Task: estimate the PBEsol on r2SCAN+rVV10 geometries result for TiO2:Si (rutile, 1 Si_Ti in 16 f.u.) (stress-free, space group Fmmm, the ideal rutile cell's axes a ≤ b) (remark: this method missed its lab check).
Answer: ε∞ along a 7.03, clamped-ion permittivity along the b axis 7.03 and high-frequency dielectric constant along c 8.44

Q: What does LDA give for TiO2:Sc,H (rutile, 1 Sc_Ti + 1 H_i in 16 f.u.) (most stable configuration found, cell and ions fully relaxed, P1 symmetry, ideal rutile axes (a ≤ b)) (remark: the same calculation in PBEsol on the r2SCAN+rVV10 structure missed its lab check; the rutile cell can't hold a distortion that may lower it)?
A: The ε∞ along a is 6.99, the clamped-ion permittivity along the b axis is 7.07 and the high-frequency dielectric constant along c is 8.28.

Q: What does PBEsol on r2SCAN+rVV10 geometries give for a (111) superlattice of perovskite SrTiO3 and SrZrO3 (3 and 1 cation planes in turn, stress-free, space group P-1, pseudocubic axes a ≤ b ≤ c) (remark: this method missed its lab check)?
A: The ε∞ along a is 5.82, the clamped-ion permittivity along the b axis is 5.79 and the high-frequency dielectric constant along c is 5.82.

Task: estimate the PBEsol result for perovskite SrHfO3 ((001) film at +2% biaxial strain, space group Pnma, pseudocubic axes a ≤ b) (remark: the same calculation in PBEsol on the r2SCAN+rVV10 structure missed its lab check).
Answer: ε∞ along a 4.46, clamped-ion permittivity along the b axis 4.46 and high-frequency dielectric constant along c 4.40

Task: estimate the PBEsol result for CaHfO3 perovskite (biaxially strained (110) film, ε = -2%, Pnma structure, pseudocubic axes apc ≤ bpc) (remark: the same calculation in PBEsol on the r2SCAN+rVV10 structure missed its lab check).
Answer: ε∞ along a 4.49, clamped-ion permittivity along the b axis 4.49 and high-frequency dielectric constant along c 4.37

Q: What does PBEsol on r2SCAN+rVV10 geometries give for rutile TiO2 with 1 Ti replaced by Y and 1 O by F in a supercell of 16 formula units (lowest-energy configuration found, relaxed to zero stress, space group Cm, parent rutile axes with a ≤ b) (remark: this method missed its lab check; the rutile cell can't hold a distortion that may lower it)?
A: The ε∞ along a is 6.85, the clamped-ion permittivity along the b axis is 6.85 and the high-frequency dielectric constant along c is 8.14.

Task: estimate the PBEsol result for TiO2:Te (rutile, 2 Te_Ti in 8 f.u.) (one SQS supercell relaxed to zero stress, Cm symmetry, parent rutile axes, a ≤ b) (remark: the same calculation in PBEsol on the r2SCAN+rVV10 structure missed its lab check).
Answer: ε∞ along a 7.56, clamped-ion permittivity along the b axis 7.56 and high-frequency dielectric constant along c 9.46

Q: What does PBEsol on r2SCAN+rVV10 geometries give for TiO2:Y,H (rutile, 1 Y_Ti + 1 H_i in 8 f.u.) (most stable configuration found, cell and ions fully relaxed, P1 symmetry, ideal rutile axes (a ≤ b)) (remark: this method missed its lab check)?
A: The ε∞ along a is 6.20, the clamped-ion permittivity along the b axis is 6.26 and the high-frequency dielectric constant along c is 7.05.

Task: estimate the PBEsol on r2SCAN+rVV10 geometries result for NaCl-type ZnO (stress-free, space group Fm-3m, pseudocubic axes a ≤ b ≤ c) (remark: this method missed its lab check).
Answer: ε∞ along a 5.37, clamped-ion permittivity along the b axis 5.37 and high-frequency dielectric constant along c 5.37

Task: estimate the LDA result for Ruddlesden-Popper Ba4Hf3O10 (stress-free, space group I4/mmm, the ideal Ruddlesden-Popper cell's axes a ≤ b) (remark: the same calculation in PBEsol on the r2SCAN+rVV10 structure missed its lab check; its symmetry isn't settled).
Answer: ε∞ along a 4.59, clamped-ion permittivity along the b axis 4.59 and high-frequency dielectric constant along c 4.64

Q: What does LDA give for anatase TiO2:Ga,Li (1 Ga replacing Ti, 1 interstitial Li, 8-formula-unit cell) (stress-free P222 structure, lowest-energy arrangement identified, parent anatase axes, a ≤ b) (remark: the same calculation in PBEsol on the r2SCAN+rVV10 structure missed its lab check)?
A: The ε∞ along a is 6.46, the clamped-ion permittivity along the b axis is 6.46 and the high-frequency dielectric constant along c is 5.87.

Task: estimate the PBEsol result for rutile-phase TiO2 ((001)-oriented film at 25% of the full misfit strain on RuO2, P42/mnm symmetry, axes of the ideal rutile cell, a ≤ b) (remark: the same calculation in PBEsol on the r2SCAN+rVV10 structure missed its lab check).
Answer: ε∞ along a 7.43, clamped-ion permittivity along the b axis 7.43 and high-frequency dielectric constant along c 8.81

Q: What does PBEsol on r2SCAN+rVV10 geometries give for rutile TiO2 with 2 Ti replaced by Sc and 2 O by F in a supercell of 8 formula units (most stable configuration found, cell and ions fully relaxed, P1 symmetry, ideal rutile axes (a ≤ b)) (remark: this method missed its lab check)?
A: The ε∞ along a is 5.80, the clamped-ion permittivity along the b axis is 5.78 and the high-frequency dielectric constant along c is 6.63.

Task: estimate the PBEsol on r2SCAN+rVV10 geometries result for oxygen-deficient Al-doped rutile TiO2 (2 Ti-site Al and 1 O vacancy in 16 f.u.) (most stable configuration found, (110)-oriented film at 50% of the strain needed to lattice-match RuO2, Cm symmetry, axes of the ideal rutile cell (a ≤ b)) (remark: this method missed its lab check; the rutile cell can't hold a distortion that may lower it; for one orientation of the dopants).
Answer: ε∞ along a 6.32, clamped-ion permittivity along the b axis 6.32 and high-frequency dielectric constant along c 7.45

Q: What does LDA give for perovskite CaTiO3 with 1 Y and 1 Ta both substituting for Ti per 8 formula units (most stable configuration found, fully relaxed, P1 symmetry, pseudocubic a ≤ b ≤ c) (remark: the same calculation in PBEsol on the r2SCAN+rVV10 structure missed its lab check)?
A: The ε∞ along a is 5.67, the clamped-ion permittivity along the b axis is 5.68 and the high-frequency dielectric constant along c is 5.51.

Task: estimate the LDA result for a rutile (100) TiO2/SiO2 SL (3 cation planes alternating with 3, zero external stress, symmetry P2/m, a, b, c directions of undistorted rutile) (remark: the same calculation in PBEsol on the r2SCAN+rVV10 structure missed its lab check).
Answer: ε∞ along a 5.05, clamped-ion permittivity along the b axis 5.30 and high-frequency dielectric constant along c 6.55

Q: What does PBEsol give for TiO2:Zr (rutile, 6 Zr_Ti in 8 f.u.) (one SQS supercell relaxed to zero stress, Cm symmetry, parent rutile axes, a ≤ b) (remark: the same calculation in PBEsol on the r2SCAN+rVV10 structure missed its lab check)?
A: The ε∞ along a is 5.31, the clamped-ion permittivity along the b axis is 5.31 and the high-frequency dielectric constant along c is 6.11.

Q: What does LDA give for rutile TiO2 with 2 Al for Ti and 1 O vacancy in 8 formula units (lowest arrangement found, (110) film clamped to the lattice of IrO2, space group Cm, the ideal rutile cell's axes a ≤ b) (remark: the same calculation in PBEsol on the r2SCAN+rVV10 structure missed its lab check)?
A: The ε∞ along a is 5.75, the clamped-ion permittivity along the b axis is 5.75 and the high-frequency dielectric constant along c is 6.14.

Task: estimate the PBEsol result for TiO2:Al,H (rutile, 1 Al_Ti + 1 H_i in 8 f.u.) (lowest-energy config. found, fully strained (101) epi film on SnO2, SG P1, ideal rutile a, b, c axes) (remark: the same calculation in PBEsol on the r2SCAN+rVV10 structure missed its lab check; for one orientation of the dopants).
Answer: ε∞ along a 5.64, clamped-ion permittivity along the b axis 5.56 and high-frequency dielectric constant along c 7.06

Task: estimate the PBEsol on r2SCAN+rVV10 geometries result for perovskite CaTiO3 with 1 Mg for Ca in 8 formula units (stress-free, space group Pm, pseudocubic axes a ≤ b ≤ c) (remark: this method missed its lab check).
Answer: ε∞ along a 6.27, clamped-ion permittivity along the b axis 6.19 and high-frequency dielectric constant along c 5.98

Q: What does LDA give for TiO2:Ge (rutile, 1 Ge_Ti in 8 f.u.) ((001) thin film at an equibiaxial strain of -2%, C2/m phase, axes of the rutile prototype with a ≤ b) (remark: the same calculation in PBEsol on the r2SCAN+rVV10 structure missed its lab check)?
A: The ε∞ along a is 7.12, the clamped-ion permittivity along the b axis is 7.12 and the high-frequency dielectric constant along c is 8.15.

Task: estimate the PBEsol result for anatase TiO2 with 2 Y for Ti and 1 Mo for Ti in 8 formula units (lowest arrangement found, stress-free, space group P1, the ideal anatase cell's axes a ≤ b) (remark: the same calculation in PBEsol on the r2SCAN+rVV10 structure missed its lab check; the anatase cell is partly reconstructed).
Answer: ε∞ along a 5.55, clamped-ion permittivity along the b axis 5.88 and high-frequency dielectric constant along c 5.15

Q: What does LDA give for a (001) superlattice of anatase TiO2 and SiO2 (3 and 1 cation planes in turn, stress-free, space group C2, the ideal anatase cell's axes a ≤ b) (remark: the same calculation in PBEsol on the r2SCAN+rVV10 structure missed its lab check)?
A: The ε∞ along a is 5.80, the clamped-ion permittivity along the b axis is 5.80 and the high-frequency dielectric constant along c is 5.62.

Q: What does PBEsol give for Ruddlesden-Popper Sr3Ti2O7 with 1 La for Sr and 1 Na for Sr in 2 formula units (lowest arrangement found, stress-free, space group P1, the ideal Ruddlesden-Popper cell's axes a ≤ b) (remark: the same calculation in PBEsol on the r2SCAN+rVV10 structure missed its lab check)?
A: The ε∞ along a is 5.47, the clamped-ion permittivity along the b axis is 5.47 and the high-frequency dielectric constant along c is 5.01.